Simulation summary

With rev-vdW-DF2, we obtain for the reaction Ni(iPr-amd)2* → Ni(iPr-amd)* + iPr-amd* on Al-terminated Ni2Al3(10-11) (iPr-amd: N,N'-diisopropylacetamidinate) a Ni-N bond length in the transition state (breaking bond) of 2.77 Å, an imaginary frequency of the transition state (magnitude, rigid slab) of 78 cm-1, a net QTAIM charge on the adsorbate in the transition state of -3.36 e and a zero-point vibrational energy correction to the forward reaction barrier of -0.02 eV.